Computed values

Q: What does the study of doping limits (r²SCAN+rVV10, against HSE06's band edges) give for SrGaSbO (space group P6_3mc, No. 186)?
A: The n-type dopability limit below the conduction-band minimum (CBM) is 0.13 eV and the p-type doping limit relative to the valence band maximum is -0.89 eV.

Task: estimate the the study of doping limits (r²SCAN, against HSE06's band edges) result for B3As2P (space group Imm2, No. 44).
Answer: n-type dopability limit below the conduction-band minimum (CBM) -0.31 eV and p-type doping limit relative to the valence band maximum -1.02 eV

Q: What does the study of doping limits (r²SCAN+rVV10, against HSE06's band edges) give for orthorhombic K3SbS4?
A: The n-type dopability limit below the conduction-band minimum (CBM) is 0.50 eV.

Task: estimate the the study of doping limits (r²SCAN, against HSE06's band edges) result for LiCu3Sn2O6 (space group C2/m, No. 12).
Answer: n-type dopability limit below the conduction-band minimum (CBM) 0.19 eV

Task: estimate the the study of doping limits (r²SCAN+rVV10, against HSE06's band edges) result for In2Se3 (space group I4_1/amd, No. 141).
Answer: n-type dopability limit below the conduction-band minimum (CBM) -0.65 eV and p-type doping limit relative to the valence band maximum 0.65 eV

Task: estimate the the study of doping limits (r²SCAN, against HSE06's band edges) result for ordered Sn0.5Ge0.25Si0.25 (space group I-42d, No. 122).
Answer: n-type dopability limit below the conduction-band minimum (CBM) -0.45 eV and p-type doping limit relative to the valence band maximum -1.11 eV

Task: estimate the the study of doping limits (r²SCAN, against HSE06's band edges) result for Ba3Cu2ScInO5Te2 (space group I4mm).
Answer: n-type dopability limit below the conduction-band minimum (CBM) 0.61 eV

Q: What does the study of doping limits (r²SCAN, against HSE06's band edges) give for Tl2Ti2O5 (space group C2/m)?
A: The n-type dopability limit below the conduction-band minimum (CBM) is 0.66 eV.

Task: estimate the the study of doping limits (r²SCAN+rVV10, against HSE06's band edges) result for Zn4PSeSCl (space group Pmmn, No. 59).
Answer: n-type dopability limit below the conduction-band minimum (CBM) 1.15 eV, p-type doping limit relative to the valence band maximum 0.30 eV and minimum of the electron and hole doping limits 0.30 eV

Q: What does the study of doping limits (r²SCAN, against HSE06's band edges) give for CuAlMo2O8 (space group P-1, No. 2)?
A: The n-type dopability limit below the conduction-band minimum (CBM) is 1.59 eV.

Q: What does the study of doping limits (r²SCAN, against HSE06's band edges) give for ordered RuSe0.25S1.75 (space group Pm, No. 6)?
A: The n-type dopability limit below the conduction-band minimum (CBM) is -0.75 eV and the p-type doping limit relative to the valence band maximum is -0.32 eV.

Q: What does the study of doping limits (r²SCAN, against HSE06's band edges) give for enargite-type Cu3PS4?
A: The n-type dopability limit below the conduction-band minimum (CBM) is 1.07 eV, the p-type doping limit relative to the valence band maximum is -1.14 eV and the minimum of the electron and hole doping limits is -1.14 eV.

Q: What does the study of doping limits (r²SCAN+rVV10, against HSE06's band edges) give for zinc-blende BP (space group F-43m)?
A: The n-type dopability limit below the conduction-band minimum (CBM) is -1.00 eV and the p-type doping limit relative to the valence band maximum is -0.96 eV.

Task: estimate the the study of doping limits (r²SCAN+rVV10, against HSE06's band edges) result for Tl3ScIn2Se6 (space group P-3m1, No. 164).
Answer: n-type dopability limit below the conduction-band minimum (CBM) -0.01 eV and p-type doping limit relative to the valence band maximum -0.82 eV

Q: What does the study of doping limits (r²SCAN+rVV10, against HSE06's band edges) give for HoPSe4 (space group P-1)?
A: The n-type dopability limit below the conduction-band minimum (CBM) is 0.03 eV.

Q: What does the study of doping limits (r²SCAN+rVV10, against HSE06's band edges) give for OsTeS (space group P213)?
A: The n-type dopability limit below the conduction-band minimum (CBM) is -1.16 eV.